Benchmark for NaFeO2 (R-3m)

Lattice constant c
- calculated, LDA: 15.22 Å
- measured: 15.96 Å (F5_1 type)

Lattice constant a
- calculated, LDA: 2.855 Å
- measured: 3.03 Å (F5_1 type)